| formula | case | functional | remark | result |
|---|---|---|---|---|
| an antiparallel bilayer of SnSe2 in AbC CbA stacking | at -2% biaxial strain, sites lettered from the bottom, anions in capitals | optB86b-vdW | not checked against measurements; sensitive to the choice of valence shells | energy difference relative to the AbC AcB stacking configuration 93.99 meV per unit cell; vertical separation between the closest atomic planes of neighboring layers 3.784 Å |
| antiparallel bilayer of HfSe2 on ZrSe2 in AbC CbA stacking | stacking written from the bottom layer up, anion sites capitalized, lattice mismatch fully accommodated by strain | HSE06-D3(BJ) on r2SCAN+rVV10 geometries | not checked against measurements; sensitive to the layer spacing, which this method didn't relax | energy difference relative to the AbC AcB stacking configuration 116.30 meV per unit cell |
| antiparallel bilayer HfS2 with eclipsed interfacial anions (AbC CbA stacking) | ε_biaxial = +4%, registry given bottom first, anions in caps | LDA | not checked against measurements | energy difference relative to the AbC AcB stacking configuration 47.23 meV per unit cell; vertical separation between the closest atomic planes of neighboring layers 3.405 Å |
| antiparallel bilayer HfSe2 with eclipsed interfacial anions (AbC CbA stacking) | ε_biaxial = -4%, registry given bottom first, anions in caps | LDA | not checked against measurements; rough, as the gap is nearly or fully closed | energy difference relative to the AbC AcB stacking configuration 56.12 meV per unit cell; vertical separation between the closest atomic planes of neighboring layers 3.425 Å |